## fluorinated monoclinic HfO2(-111), with 18.3 F per nm², ligand transfer F* + CCl4 → Cl* + CFCl3, which hands Cl to a top Hf atom (originally bonded to 5 F and 3 O), 1.31 nm² cell
RPBE//r²SCAN+rVV10 results
remark: not checked against measurements; other bonds change too; the product has a lower form; the starting site has a lower form; the surface is metastable, as it has a lower form
energy of reaction between the separated reactants and the separated products: 1.36 eV
E_des of the gaseous product: -0.44 eV

## reaction Rh(C2H4)2(Cp)* → Rh(cyclo[CCHCHCHCH])(C2H4)2* + H* on Rh(100)
rev-vdW-DF2 results
remark: this method puts whole depositions too far uphill; an adsorbate's ring lies on the surface, and has nearly left its metal
reaction energy with each species adsorbed separately: -0.63 eV

## surface reaction SiBr2_ads → SiBr_ads + Br_ads on tetragonal MoSi2(110) terminated by both Mo and Si atoms
rev-vdW-DF2 results
remark: not checked against measurements
reaction energy with each species adsorbed separately: -0.07 eV

## a-Si4O5N2, reaction Si-N + HCl → Si-Cl + H-N of one molecule with one Si-N bond, at one 1.84 Å bond picked for a low product, with the attacked Si bonded to 3 O and 1 N, and the leaving N to 3 Si at angles of 110° and 142° to the bond
r²SCAN on r²SCAN+rVV10 geometries results
remark: the same calculation in r2SCAN+rVV10 missed its lab check on reaction energies; a learned potential made the glass
net reaction energy E_rxn (reference: molecule in vacuum and empty glass matrix, negative values favorable): -1.38 eV

## AlN(10-10) surface with every top-layer Al capped by one NH2 and every top-layer N capped by one H, reaction N-H* + N-Ga(NH2)2* → (N)2Ga(NH2)* + NH3 (condensation; following N-H* + GaMe3 → N-GaMe2* + CH4 and then N-GaMe2* + NH3 → N-GaMe(NH2)* + CH4 and then N-GaMe(NH2)* + NH3 → N-Ga(NH2)2* + CH4; the grafted Ga is bonded to one N and one NH2 of the surface), 0.93 nm² cell
rev-vdW-DF2//r²SCAN+rVV10 results
remark: not checked against measurements
ΔE_rxn (separated products): 1.77 eV
reaction energy to separated products at the most favourable site found: 1.38 eV
energy change of reaction up to the adsorbed products: 0.41 eV
product desorption energy: 1.36 eV

## dissociation of adsorbed SiH3SiHSiH3 into adsorbed SiH3SiH and SiH3 on Ni/Si-terminated NiSi(010) (lattice parameters b < a < c)
rev-vdW-DF2 results
remark: not checked against measurements; the surface itself rearranges; an adsorbate has partly split; a pose with a barely broken bond is lower
reaction energy with each species adsorbed separately: -0.51 eV

## Hf(NH3)F2*-to-Hf(NH2)(HF)F* step over the Hf/N-terminated HfN(100) facet
r²SCAN+rVV10//rev-vdW-DF2 results
remark: this method puts whole depositions too far uphill
reaction energy with each species adsorbed separately: 1.47 eV

## InAs (110) surface, otherwise clean, reaction C2H5* + H* → C2H6(g) (recombinative desorption) at two top atoms that face each other across a trough (In-C2H5 and As-H), 1.57 nm² cell
r²SCAN+rVV10 results
remark: not checked against measurements
ΔE_rxn (separated products): -0.81 eV
energy change of reaction up to the adsorbed products: -1.09 eV
product desorption energy: 0.28 eV